DFT results

r²SCAN+rVV10 gives Mn1 S2 (Pnnm) a largest atomic moment of 4.21 μB, a magnetisation of 0.00 T and a lead of parallel spins over the best other order of -140 meV per magnetic atom. Measurements on Mn1 S2 (Pa-3) find an ordered moment of 5 μB (for Mn, 4.2 K).

DFT (PBEsol) predicts that Cu1 Ga4 Mn1 S8 (P1) has a largest atomic moment of 3.48 μB, a magnetisation of 0.17 T, a size of the spin polarisation at Fermi level of 100 % and a lead of parallel spins over the best other order of 8 meV per magnetic atom.

r2SCAN meta-GGA gives KCoN (P63/mmc) a largest atomic moment of 1.89 μB, a magnetisation of 0.00 T and a lead of parallel spins over the best other order of -365.3 meV per magnetic atom.

r2SCAN meta-GGA gives VCoNi (Imm2) a largest atomic moment of 1.46 μB, a magnetisation of 0.00 T, a size of the spin polarisation at Fermi level of 0.0 % and a lead of parallel spins over the best other order of -18 meV per magnetic atom.

DFT (PBE) gives Co1 Li1 Mn1 Si1 (F4̄3m) a largest atomic moment of 2.81 μB, a magnetisation of 0.78 T, a size of the spin polarisation at Fermi level of 100 % and a lead of parallel spins over the best other order of 149 meV per magnetic atom.

r2SCAN meta-GGA predicts that Fe3 Ga1 Ir4 (P3̄m1) (remark: the magnetic order is undecided) has a largest atomic moment of 3.39 μB, a magnetisation of 0.18 T, a size of the spin polarisation at Fermi level of 11 % and a lead of parallel spins over the best other order of -118 meV per magnetic atom.

r2SCAN meta-GGA predicts that γ′-Fe₄C has a largest atomic moment of 3.20 μB, a magnetisation of 2.25 T, a size of the spin polarisation at Fermi level of 66 % and a lead of parallel spins over the best other order of 64 meV per magnetic atom.

r²SCAN+U predicts that Ir1 Li1 Ni1 O4 (Imma) has a largest atomic moment of 1.56 μB and a magnetisation of 0.00 T.

r²SCAN+rVV10 predicts that RuCl2F2 (P21/c) (remark: the magnetic order is undecided) has a largest atomic moment of 1.06 μB, a magnetisation of 0.00 T and a lead of parallel spins over the best other order of -1 meV per magnetic atom.

r²SCAN+rVV10 gives C1 Cl2 W2 (R3̄m) a largest atomic moment of 0.41 μB, a magnetisation of 0.00 T and a lead of parallel spins over the best other order of -11 meV per magnetic atom.

DFT (PBE) gives Fe1 Ni2 Pt1 (I4̄m2) a largest atomic moment of 2.98 μB, a magnetisation of 1.06 T, a size of the spin polarisation at Fermi level of 67 % and a lead of parallel spins over the best other order of 40 meV per magnetic atom.

r²SCAN+U+rVV10 gives MnHPO₄·H₂O (Ama2) a largest atomic moment of 4.22 μB, a magnetisation of 0.00 T and a lead of parallel spins over the best other order of -10 meV per magnetic atom.

PBE+U predicts that NiMnAc2O6 (Fm-3m) has a largest atomic moment of 2.83 μB, a magnetisation of 0.47 T and a lead of parallel spins over the best other order of 48 meV per magnetic atom.

r²SCAN+U gives Au1 Cs1 Fe2 O5 (Cmme) a largest atomic moment of 3.61 μB, a magnetisation of 0.00 T and a lead of parallel spins over the best other order of -326 meV per magnetic atom.

DFT (PBE) predicts that B1 Eu1 Ni4 (P6/mmm) has a largest atomic moment of 6.53 μB, a magnetisation of 1.00 T, a size of the spin polarisation at Fermi level of 67 % and a lead of parallel spins over the best other order of 6 meV per magnetic atom.

r2SCAN meta-GGA gives EuVO4 (I41/amd) (remark: the magnetic order is undecided) a largest atomic moment of 5.93 μB, a magnetisation of 0.84 T and a lead of parallel spins over the best other order of 0.0 meV per magnetic atom.

r2SCAN meta-GGA gives F3 Li1 Mn1 (R3) a largest atomic moment of 4.20 μB, a magnetisation of 0.52 T and a lead of parallel spins over the best other order of -12.3 meV per magnetic atom.

r2SCAN meta-GGA predicts that Ge2 Lu6 Mn1 (P6̄2m) has a largest atomic moment of 3.41 μB, a magnetisation of 0.01 T, a size of the spin polarisation at Fermi level of 65 % and a lead of parallel spins over the best other order of 11 meV per magnetic atom.

r²SCAN+rVV10 gives Br4 Fe1 Tl1 (Pnna) a largest atomic moment of 3.76 μB, a magnetisation of 0.00 T and a lead of parallel spins over the best other order of -13 meV per magnetic atom.

r²SCAN+rVV10 gives NpSb (Fm-3m) a largest atomic moment of 3.78 μB and a size of the spin polarisation at Fermi level of 50 %. When NpSb (Fm-3m) is measured, the ordered moment is 2.5 μB (NaCl type, for Np).

r²SCAN+rVV10 predicts that Co2SiSe4 (I-4) has a largest atomic moment of 2.26 μB, a magnetisation of 0.00 T and a lead of parallel spins over the best other order of -118 meV per magnetic atom.

r2SCAN meta-GGA predicts that Mg2MnP2 (Fdd2) has a largest atomic moment of 4.10 μB, a magnetisation of 0.00 T and a lead of parallel spins over the best other order of -116 meV per magnetic atom.

r²SCAN+U predicts that Na2 O6 Tc1 U1 (P2₁/c) has a largest atomic moment of 1.60 μB, a magnetisation of 0.00 T and a lead of parallel spins over the best other order of -29 meV per magnetic atom.

r2SCAN meta-GGA predicts that As1 Fe1 Mn1 O5 (C2/c) has a largest atomic moment of 4.05 μB, a magnetisation of 0.00 T, a size of the spin polarisation at Fermi level of 100 % and a lead of parallel spins over the best other order of -90 meV per magnetic atom.